Simulation summary

- metal-insulator-metal stack (monoclinic HfO2(001), TaN(001) electrodes), Ta atom (bonded to 6 N at 2.13 to 2.47 Å; 2.1 Å into the electrode from the electrode's outer plane) in a stack: r²SCAN ΔSCF (remark: atoms' shifts narrowly missed their lab check; one small model of the interface; the stack has a lower, rebuilt form) Ta 4f chemical shift with respect to TaF5 vapour (solid's binding energy from the Fermi level, vapour's from the vacuum level) -12.14 eV, Ta 4f binding energy shift relative to the average peak position in the electrode interior -0.19 eV